| Crystal | Space group | System | Functional | Remark | Result |
|---|---|---|---|---|---|
| orthorhombic Zr₃NiIr₂Zn₂Ga | Amm2 | - | r2SCAN | - | Ir NQCC (absolute value) 663 MHz; highest zero-field quadrupole resonance frequency of the Ir nuclei 332 MHz |
| KO2 | Immm | - | r2SCAN | - | electron occupation of the 3p subshell per potassium atom 6.0; mean energy of the filled potassium 3p states measured from the valence band edge -13.47 eV; electron occupation of the 2p subshell per oxygen atom 4.2; mean energy of the filled oxygen 2p states measured from the valence band edge -4.75 eV |
| rhombohedral Sr₂O(CN₂) | R3̄m | antisite N on the O sublattice, defect formation energy minimized over growth conditions | r2SCAN with HSE06 band edges | - | formation energy in the 0 charge state with the Fermi level at the valence band maximum 0.95 eV |
| orthorhombic TiTa₂Ir | Ama2 | 193Ir Mössbauer spectroscopy | r2SCAN | - | nuclear quadrupole splitting of Ir -0.70 mm/s; Vzz at the Ir nucleus -4.07 ×10²¹ V/m²; Ir quadrupolar asymmetry parameter ηQ 0.83 |
| Sr2IrPtN | P4/mmm | 193Ir Mössbauer spectrum | r2SCAN | - | nuclear quadrupole splitting of Ir -9.73 mm/s; Vzz at the Ir nucleus -63.1 ×10²¹ V/m²; Ir quadrupolar asymmetry parameter ηQ 0.00 |
| hexagonal Mg₆AuBi₂ | P6̄2m | - | r2SCAN | - | Vzz at the Au nucleus 21.7 ×10²¹ V/m²; Au quadrupolar asymmetry parameter ηQ 0.00; Au NQCC (absolute value) 287 MHz; highest zero-field quadrupole resonance frequency of the Au nuclei 144 MHz; Vzz at the Bi nucleus -3.19 ×10²¹ V/m² |
| orthorhombic Ba₆AgGa₂ | Immm | - | r2SCAN | - | number of electrons outside the atoms per formula unit 0.25 |
| Na3AsS3 | P213 | interstitial As | r2SCAN with HSE06 band edges | further charges may be stable | transition level ε(3+/+) measured from the VBM 0.15 eV; transition level ε(3+/+) measured down from the CBM 3.28 eV |
| hexagonal Zr₅Ir₃ | P6₃/mcm | - | r2SCAN | - | Vzz at the Ir nucleus 2.14 ×10²¹ V/m²; Ir quadrupolar asymmetry parameter ηQ 0.09; Ir NQCC (absolute value) 42.3 MHz; highest zero-field quadrupole resonance frequency of the Ir nuclei 21.2 MHz |
| tetragonal Zr₄TiZn₃ | P4/mmm | - | r2SCAN with spin–orbit coupling | - | MAE per unit volume 0.045 MJ/m³; magnetocrystalline anisotropy energy 0.043 meV per magnetic atom |
| tetragonal HfIrPtZn | I4̄m2 | - | r2SCAN | - | Vzz at the Hf nucleus -7.13 ×10²¹ V/m²; Hf NQCC (absolute value) 581 MHz; highest zero-field quadrupole resonance frequency of the Hf nuclei 125 MHz; Vzz at the Ir nucleus 8.04 ×10²¹ V/m²; Ir quadrupolar asymmetry parameter ηQ 0.00 |
| rutile (titania) | - | Ta on the Ti site, defect formation energy minimized over growth conditions | r2SCAN with HSE06 band edges | further charges may be stable | ΔHf (EF = E_VBM + Eg/2) -1.27 eV |
| chalcopyrite copper gallium disulfide | I4̄2d | neutral Ga vacancy, in the gallium-rich limit | r2SCAN | ends as Cu on Ga's site beside a vacancy of Cu | E_form 2.57 eV |
| orthorhombic PdPtB | Pmn2₁ | - | r2SCAN | - | Vzz at the Pt nucleus -15.7 ×10²¹ V/m²; Pt quadrupolar asymmetry parameter ηQ 0.68 |
| K2AgAuCl6 | C2/m | - | r2SCAN+rVV10 shifted to the HSE06 gap | - | real part of the complex refractive index at 589 nm 1.48 |
| ThFe4P12 | Im-3 | at 300 K | r2SCAN | - | 4ph percentage of the scattering rate of heat-carrying modes 3 |
| Zn0.933Ru0.067Se | F-43m | random alloy | HSE06 | - | calculated VBM–CBM gap 0.73 eV |
| rhombohedral Ba₆AgAu₂P | R3 | - | r2SCAN | - | bulk resistivity times mean free path along the axis where the product is largest 129 ×10⁻¹⁶ Ω m²; spin polarization P of the electric current 28 % |
| amorphous Al3O3N | - | interstitial Ag, mean over sites | HSE06 | this method failed its lab check in oxides; a learned potential made the glass | transition level ε(+/0) measured from the VBM 3.80 eV; transition level ε(+/0) measured down from the CBM 0.77 eV; transition level ε(0/−) measured from the VBM 3.47 eV; transition level ε(0/−) measured down from the CBM 1.10 eV; transition level ε(+/−) measured from the VBM 3.64 eV; transition level ε(+/−) measured down from the CBM 0.94 eV |
| tetragonal Y₂Ni₃PtSi₄ | P4̄m2 | - | r2SCAN | - | Vzz at the Pt nucleus -11.3 ×10²¹ V/m²; Pt quadrupolar asymmetry parameter ηQ 0.00 |
| monoclinic Fe₂Pd₅Au₂ | C2/m | - | r2SCAN with spin–orbit coupling | - | MAE per unit volume 0.047 MJ/m³; magnetocrystalline anisotropy energy 0.020 meV per magnetic atom |
| trigonal AgMn₂Cl₆ | P3̄1m | - | r2SCAN | - | spin-wave bandwidth 32 meV; stiffness constant D in the magnon dispersion E = Dq² 252 meV Å²; micromagnetic exchange constant 4.5 pJ/m |
| rhombohedral ZrTa₂Co₉ | R3̄m | - | r2SCAN with spin–orbit coupling | - | MAE per unit volume -0.12 MJ/m³; magnetocrystalline anisotropy energy -0.012 meV per magnetic atom |
| tetragonal Ba₂OTe | P4/nmm | - | r2SCAN with spin–orbit coupling | - | relaxation-time-normalized electrical conductivity of the undoped crystal parallel to the a axis at 900 K 3.8e-05 ×10¹⁸ per Ω m s; intrinsic electrical conductivity in the c direction divided by the relaxation time at 900 K 1.9e-05 ×10¹⁸ per Ω m s |